1. monoclinic Lu₂CuAl₃ in Cm, #8: MACE-MPA-0 (machine-learned potential) volume 19.4 Å³/atom
2. trigonal Ni₄BiP₃Te₄ in P3m1, #156: rVV10 transverse speed of sound in a polycrystal 1.419 km/s, elastic Debye temperature 172.2 K